DFT results

hybrid DFT (HSE06) gives a substitutional fluorine impurity at the oxygen site adjacent to a substitutional titanium impurity at the hafnium site in monoclinic hafnium oxide (charge -1, spin 1, on the O site with 3 Hf at a mean 2.08 Å, about C1 symmetry, nucleus: Hf with 7 O at 2.07 to 2.27 Å, 3.31 Å from the atom with the most spin) a net spin on the atom (in its Voronoi cell) of 0.010 electrons and a net d spin on the atom (in its PAW sphere) of 0.010 electrons.

r²SCAN on HSE06 geometries predicts that a substitutional boron impurity at the silicon site adjacent to a substitutional fluorine impurity at the carbon site in 4H-silicon carbide (4H polytype, charge +1, spin 1/2, on the hexagonal site of Si and the quasi-cubic site of C, about C1 symmetry, nucleus: Si with 1 F at 1.83 Å and 3 C at 1.83 to 1.85 Å, 3.47 Å from the atom with the most spin) (remark: this charge is never the stable one) has a net spin on the atom (in its Voronoi cell) of 0.035 electrons.

r²SCAN on HSE06 geometries gives a substitutional chromium impurity at the zirconium site in monoclinic zirconia [P2₁/c] (charge -2, spin 2, about C1 symmetry, nucleus: Zr with 7 O at 2.05 to 2.32 Å, 3.52 Å from the atom with the most spin) a net spin on the atom (in its Voronoi cell) of 0.011 electrons.